Computed values

[r2SCAN+rVV10] bare tungsten(110), trimethylaluminium adsorbed on a full inhibitor layer of (dimethylamino)trimethylsilane (bound by SiMe3(NMe2) → SiC5H14N* + ½ H2; 2.0 per nm²), supercell area of 1.48 nm² (remark: not checked against measurements): ΔE_ads for the molecularly adsorbed state (negative = stable) = -0.53 eV
[optB88-vdW//r2SCAN+rVV10] amorphous HfO2 with 6.7 OH per nm², (cyclopentadienyl)tris(dimethylamido)hafnium adsorbed on a full inhibitor layer of ethanethiol (bound by EtSH + OH* → C2H5S* + H2O; 3.3 per nm²), 1.19 nm² cell (remark: not checked against measurements; one patch of a glass that a learned potential made): ΔE_ads for the molecularly adsorbed state (negative = stable) = -1.14 eV
[optB88-vdW//r2SCAN+rVV10] bare platinum(111), HfCl4 adsorbed on a full inhibitor layer of acetylacetone (enol) (bound by Hacac → C5H7O2* + ½ H2; 2.4 per nm²), less one molecule per cell,, supercell area of 1.67 nm² (remark: not checked against measurements): ΔE_ads for the molecularly adsorbed state (negative = stable) = -1.78 eV
[optB88-vdW//r2SCAN+rVV10] a-Si₃N₄ surface at coverages of 4.3 nm⁻² for F and 4.3 nm⁻² for NH, tetrakis(dimethylamido)hafnium adsorbed, supercell area of 1.16 nm² (remark: not checked against measurements; one patch of a glass that a learned potential made; the slab has a lower form): ΔE_ads for the molecularly adsorbed state (negative = stable) = -1.49 eV